First-principles data

3C-silicon carbide, W_Si, neutral charge state, spin moment 2 μB, defect density 1×10²⁰ cm⁻³; r2SCAN + T-matrix and Boltzmann transport (remark: this method missed its lab check; leaves out scattering by the defect's spin or reorientation); mean phonon-defect scattering rate from the mass change alone (2 THz) 3.2 ns⁻¹; mean phonon-defect scattering rate from the mass change alone (3 THz) 39 ns⁻¹; mean phonon-defect scattering rate from the mass change alone (4 THz) 620 ns⁻¹; mean phonon-defect scattering rate from the mass change alone (6 THz) 140 ns⁻¹; mean phonon-defect scattering rate from the mass change alone (8 THz) 66 ns⁻¹; mean phonon-defect scattering rate from the mass change alone (12 THz) 62 ns⁻¹
gallium nitride (GaN), Ce_Ga, q = +1, defect density 1×10²⁰ cm⁻³, without phonon-carrier scattering; HSE06 (partly with r2SCAN force constants) + T-matrix and Boltzmann transport (remark: the same calculation in r2SCAN missed its lab check on dopants that give free carriers); mean phonon-defect scattering rate from the mass change alone (1 THz) 0.048 ns⁻¹; mean phonon-defect scattering rate from the mass change alone (1.5 THz) 0.28 ns⁻¹; mean phonon-defect scattering rate from the mass change alone (2 THz) 1.1 ns⁻¹; mean phonon-defect scattering rate from the mass change alone (3 THz) 13 ns⁻¹; mean phonon-defect scattering rate from the mass change alone (4 THz) 77 ns⁻¹; mean phonon-defect scattering rate from the mass change alone (6 THz) 28 ns⁻¹
rhombohedral indium gallium zinc oxide (ZnInGaO4) [R3m, #160], Ta_Ga, ordered host, 1×10²⁰ defects per cm³ in charge state +2, excluding free-carrier scattering; r2SCAN + T-matrix and Boltzmann transport (remark: this method missed its lab check on dopants that give free carriers; the real, disordered material conducts heat much less well); mean phonon-defect scattering rate from the mass change alone (1.5 THz) 1.9 ns⁻¹